Simulation summary

Task: estimate the rigid-ion Morse (force field) result for Sr2SiO4 (strontium orthosilicate) (space group #11).
Answer: volume 15.7 Å³/atom

Task: estimate the DFT (PBEsol) result for ordered Mg0.25Zn0.75O (space group #38).
Answer: lowest optical phonon at the zone centre (negative if imaginary) 57.40 cm⁻¹, mean lattice thermal conductivity at 300 K 19.84 W/(m K) and mean lattice thermal conductivity at 300 K with a single isotope of each element 20.87 W/(m K)

Q: What does r²SCAN+D4 give for InGa3N4 (space group R3m) (+1.5% shear strain between [1-100] and [11-20])?
A: The energy relative to the unstrained cell is 0.902 meV/atom and the shear stress is 1.571 GPa.

Q: What does PET-MAD-S 1.6 (machine-learned potential) give for Pt5Pd3 (space group #166)?
A: The bulk modulus is 200 GPa.

Q: What does r2SCAN meta-GGA give for Ca2La4Sn2CN (space group #139)?
A: The formation energy is -0.89 eV/atom.

Task: estimate the r²SCAN-L result for MgCdZnO3 (space group #156).
Answer: hole mass (harmonic mean over directions) 0.695 m_e

Task: estimate the DFT (PBEsol) result for AgCuSn (space group Cc).
Answer: mean distance from the Sn site to its 12 nearest neighbours 2.911 Å

Task: estimate the DFT (PBEsol) result for SrMg2Cu (space group R3m) (on the lattice of SrMg2Pt).
Answer: resistivity times mean free path, ρλ (in the basal plane) 10.60 10⁻¹⁶ Ω m² and resistivity times mean free path, ρλ (along c) 17.60 10⁻¹⁶ Ω m²

Task: estimate the vdW-DF2 result for Lu6In2O (space group #225).
Answer: formation energy -0.78 eV/atom

Measurements on BeO (wurtzite, P63mc) find a bulk modulus of 220.1 GPa.
Q: What does DFT-LDA give for BeO (beryllium oxide) (space group #136)?
A: The bulk modulus is 219 GPa.

Q: What does HSE06 hybrid DFT give for YPt2Ga3 (space group #191)?
A: The density of states within about 0.2 eV of the Fermi level is 0.290 states/eV per atom.

Q: What does r2SCAN meta-GGA give for GdNbO4 (gadolinium niobate) (space group #141)?
A: The volume is 15.0 Å³/atom.

Task: estimate the Stillinger-Weber (force field) result for ordered Cd0.25Zn0.75Te0.25S0.25Se0.5 (space group #38).
Answer: volume 24.5 Å³/atom

Q: What does DFT (PBEsol) give for Ga5N2As3 (space group #160)?
A: The volume is 17.9 Å³/atom.

Q: What does HSE06 hybrid DFT give for Hf4AlSnC2 (space group #187)?
A: The density of states within about 0.2 eV of the Fermi level is 0.258 states/eV per atom.

Task: estimate the r2SCAN meta-GGA result for PtSi4C4Sn (space group #156) (ε_biax = +1.5% in the (11-20) plane).
Answer: density of states within about 0.2 eV of the Fermi level 0.134 states/eV per atom, energy relative to the unstrained cell 7.039 meV/atom and mean in-plane stress, positive in tension 5.986 GPa

Q: What does PET-OMat-S (machine-learned potential) give for VCuAs (space group #129)?
A: The bulk modulus is 113 GPa.

Q: What does MS1 give for SrMgZnN2 (space group #107)?
A: The volume is 16.4 Å³/atom.

Task: estimate the r2SCAN meta-GGA result for ordered Cd0.5Zn0.5Se (space group #122).
Answer: volume 25.6 Å³/atom

Q: What does r2SCAN meta-GGA give for Al4InP3Se3 (space group #25)?
A: The calculated band gap is 1.44 eV.

Task: estimate the PBEsol+DMFT result for PdPtNi2GeSi (space group #99) (-2.4% uniaxial strain parallel to [110]).
Answer: largest lasting moment of a d shell in the paramagnet 0.016 μB, largest instantaneous moment of a d shell 0.957 μB and mass enhancement of the quasiparticles 1.102

Q: What does PET-OMAD-S (machine-learned potential) give for ordered AlP0.5As0.25Sb0.25 (space group #160) (ε_biax = +1.5% in the (0001) plane)?
A: The mean lattice thermal conductivity at 300 K is 21.52 W/(m K), the lattice thermal conductivity across the c axis at 300 K is 27.48 W/(m K) and the mean lattice thermal conductivity at 300 K with a single isotope of each element is 21.65 W/(m K).

Q: What does DFT-LDA give for ordered HgGaS1.5Te0.5 (space group #156) (P = 1 GPa)?
A: The density of states within about 0.2 eV of the Fermi level is 0.478 states/eV per atom.

Q: What does r2SCAN meta-GGA give for MnPt5 (space group #65) (remark: without LO-TO splitting)?
A: The highest zone-center phonon frequency is 215 cm-1.